| Crystal | Space group | System | Method | Volume [Å³ per atom] |
|---|---|---|---|---|
| GaAlPAs | Pmm2 | +1% (001) biaxial strain | PBEsol | 21.7 |